Relaxed structures from a DFT study of one impact of a neutral 25 eV Kr atom on fluorinated monoclinic HfO2(-111), with 18.3 F per nm²; incident along the normal, on a line that passes 1.14 Å from F 1.0 Å above the top and 1.30 Å from Hf 0.5 Å below the top

They can include metastable forms, forms that only their symmetry keeps from distorting, and reference structures, such as a clean host or a free molecule. Many lattices were held, and may come from another functional. Learned potentials proposed many of the starting structures, and made any amorphous part.

A slab after an impact (48 F, 36 Hf and 48 O atoms), relaxed in r2SCAN with the first 45 atoms held:
132
Lattice="11.8704 0 0 -4.9449 11.0328 0 0 0 24.8" pbc="T T F"
F 9.338 1.95 2.002
F 3.736 5.632 2
F -1.868 9.308 2
F 6.496 1.331 2.55
F 0.893 5.012 2.549
F 7.156 8.689 2.55
F 2.478 2.905 2.79
F 8.741 6.584 2.793
F 3.136 10.257 2.793
F -0.059 2.375 2.91
F 6.208 6.051 2.912
F 0.603 9.726 2.913
F 7.902 3.656 3.112
F 2.297 7.333 3.113
F -3.308 11.009 3.113
F 10.588 0.273 3.436
F 4.982 3.952 3.436
F -0.624 7.63 3.437
O 4.238 0.622 3.831
Hf 9.644 2.478 3.787
O -1.368 4.301 3.831
Hf 4.039 6.155 3.787
O 4.898 7.978 3.832
Hf -1.566 9.832 3.787
Hf 6.326 0.195 4.047
Hf 0.721 3.875 4.045
Hf 6.986 7.552 4.046
Hf 3.796 2.488 4.232
Hf -1.809 6.166 4.234
Hf 4.457 9.844 4.234
F 8.348 0.873 4.5
F 2.743 4.551 4.499
F -2.862 8.229 4.502
Hf 0.484 0.349 4.714
Hf 6.749 4.027 4.713
Hf 1.144 7.705 4.713
F 1.806 2.053 4.871
O 5.873 2.157 4.941
F 8.072 5.729 4.874
O 0.267 5.835 4.941
F 2.467 9.407 4.875
O 6.533 9.512 4.942
O -0.677 2.062 5.205
O 5.588 5.74 5.205
O -0.017 9.419 5.206
O 8.498 3.234 5.455
O 2.888 6.904 5.462
O -2.714 10.58 5.458
O 3.808 2.91 6.178
O -1.795 6.579 6.174
O 4.467 10.259 6.18
O 6.596 0.21 6.495
O 0.996 3.87 6.482
O 7.259 7.562 6.487
O 0.212 0.246 6.826
O 6.472 3.925 6.824
O 0.864 7.604 6.826
Hf 5.49 1.98 7.106
Hf -0.089 5.642 7.087
Hf 6.144 9.338 7.116
O 4.197 0.421 7.283
Hf -0.3 2.309 7.301
O -1.396 4.097 7.286
Hf 5.968 5.995 7.31
O 4.862 7.777 7.286
Hf 0.365 9.673 7.307
O 9.616 1.685 7.5
Hf 8.528 3.474 7.513
O 4.028 5.356 7.533
Hf 2.919 7.141 7.528
O -1.59 9.028 7.524
Hf -2.68 10.82 7.513
Hf 8.361 0.119 7.736
Hf 2.746 3.8 7.739
Hf -2.866 7.461 7.708
O 1.762 1.844 8.006
O 8.014 5.528 8.003
O 2.413 9.205 7.99
O 1.637 5.571 8.339
O 7.237 1.906 8.367
O -3.976 9.25 8.369
O -1.165 6.519 8.639
O 4.42 2.854 8.667
O 5.114 10.239 8.671
O -0.302 2.5 9.356
O 6.01 6.281 9.377
O 0.381 9.941 9.361
O 8.877 3.719 9.617
O 3.273 7.397 9.629
O -2.362 11.025 9.641
O 2.332 3.613 9.892
O -3.215 7.273 9.864
O 3.01 10.972 9.872
F 6.38 3.733 10.028
F 0.816 7.406 9.973
Hf 1.44 1.754 10.092
Hf 7.72 5.432 10.123
Hf 2.114 9.12 10.087
F 0.143 0.001 10.221
F 5.467 1.259 10.417
F -0.108 4.86 10.368
F 6.151 8.664 10.469
Hf 4.38 3.285 10.644
Hf -1.155 6.931 10.576
Hf -3.585 9.248 10.646
Hf 7.541 1.937 10.675
Hf 5.032 10.645 10.693
Hf 1.921 5.591 10.803
O 9.578 1.527 10.937
O 3.998 5.187 10.947
O -1.542 8.811 10.949
Hf -1.444 3.327 11.109
Hf 4.836 7.016 11.098
Hf -0.762 10.678 11.13
F 3.194 1.772 11.407
F -2.349 5.485 11.411
F 3.827 9.141 11.408
F 0.346 2.258 11.715
F 6.603 5.861 11.732
F 0.996 9.528 11.717
F 8.225 3.447 11.882
F 0.156 6.516 12.03
F 2.694 7.061 11.96
F -2.863 10.655 11.964
F 7.318 0.871 12.227
F 5.536 3.002 12.181
F 7.964 8.237 12.216
F 1.815 4.474 12.325
F 5.927 10.475 12.376
F 4.474 0.104 12.931
F -1.239 3.734 12.937
F 5.088 7.442 12.915
